Calculated properties

(2×1)-reconstructed Si(100) surface with one Si–NH2 and one Si–H per dimer, all Si–NH2 on the same side of the row, C atom (in CHF2; bonded to H and 2 F, and to N of the surface) of reacted CF2 (turned into CHF2 (with H from the slab, on N)), at a coverage of 0.85/nm²
functional: r2SCAN on r2SCAN+rVV10 geometries
remark: other products may be lower
ground-state q_Bader(C): 1.57 e

AlN(0001) surface with three F atoms per four surface Al atoms, C atom (bonded to H and 2 C; C-C 1.39 Å) of intact adsorbed aniline, at a coverage of 1.00/nm²
functional: r2SCAN on r2SCAN+rVV10 geometries
remark: the slab has an unscreened polarization field; a bond of the surface opens
ground-state q_Bader(C): 0.15 e
Bader charge on C in the core-hole state, including the charge of the hole: -1.20 e
Bader electron gain ΔN of the adsorbate in response to core ionization (overestimates the transferred charge): 0.17

TiN(100) (clean surface), C atom (bonded to 3 H and N; one of 8 alike) of intact adsorbed Sn(NMe2)4, at a coverage of 0.86/nm²
functional: r2SCAN on r2SCAN+rVV10 geometries
remark: at best metastable, as a reacted form is lower; the hole is probably overscreened in this small cell
Bader charge on C in the core-hole state, including the charge of the hole: -0.81 e
Bader electron gain ΔN of the adsorbate in response to core ionization (overestimates the transferred charge): 0.63

silanol-terminated SiO2 (α-cristobalite, (101) face) with 4.9 single ≡Si–OH sites per nm², C atom (bonded to 3 C and La; one of 3 alike) of intact adsorbed La(iPrCp)3, at a coverage of 0.61/nm²
functional: r2SCAN on r2SCAN+rVV10 geometries
ground-state q_Bader(C): -0.14 e
range (max − min) of C 1s shifts over like atoms in the initial-state approximation: 0.08 eV